DFT-r2SCAN run on ZrBiO4 in P-1, No. 2 finished: vibrational contribution to the free energy at 50 K = 60 meV atom⁻¹, vibrational contribution to the free energy at 100 K = 58 meV atom⁻¹, vibrational contribution to the free energy at 200 K = 47 meV atom⁻¹, vibrational contribution to the free energy at 298 K = 28 meV atom⁻¹, vibrational contribution to the free energy at 600 K = -66 meV atom⁻¹, vibrational contribution to the free energy at 1000 K = -248 meV atom⁻¹